BaTe (space group Pm-3m); LDA; theoretical smallest direct gap: 0.929 eV
BeIn₂SnAs₂P₂ (space group C2), pressurized to 3 GPa; HSE06; theoretical smallest direct gap: 1.432 eV
LaSBr (lanthanum sulfide bromide) (space group Pmmn), same cell size and shape as DySBr; rVV10+SOC; theoretical smallest direct gap: 2.252 eV
Cu₂ZnSiS₂Te₂ (space group C2), +1.5% biaxial (001) strain at constant perpendicular cell length; DD-r²SCANH; theoretical smallest direct gap: 1.730 eV
Ga₂AsSb (space group P3m1), pressurized to 8 GPa; HSE06; theoretical smallest direct gap: 0.375 eV; vs measured: GaAs0.5Sb0.5 (alloy, F-43m) at ambient pressure: band gap = 0.81 eV
Ba₂ZrTiO₆ (space group Fm3̄m); PBE0; theoretical smallest direct gap: 4.637 eV
Rb₂KTlI₄ (space group P2/m); DSH+SOC; theoretical smallest direct gap: 5.260 eV
BaAgBi (space group P63/mmc); HISS; theoretical smallest direct gap: 0.273 eV